First-principles data

OH-terminated amorphous SiO2 (4.1 OH nm⁻²), tricarbonyl(1,3-cyclohexadiene)ruthenium adsorbed, 1.45 nm² supercell | HSE06-D3(BJ)//r2SCAN+rVV10 (remark: not checked against measurements; one patch of a glass that a learned potential made; the slab has a lower form) | molecular E_ads, negative for exothermic adsorption: -1.04 eV
bare W(110), MoCl5 adsorbed on a full inhibitor layer of butylamine (bound by BuNH2 → C4H10N* + ½ H2; 6.1 per nm²), less one molecule per cell,, 1.48 nm² cell | optB88-vdW//r2SCAN+rVV10 (remark: not checked against measurements; it binds more strongly between the inhibitors; the adsorbed precursor is ionized, so this holds only at about one per cell) | molecular E_ads, negative for exothermic adsorption: -1.74 eV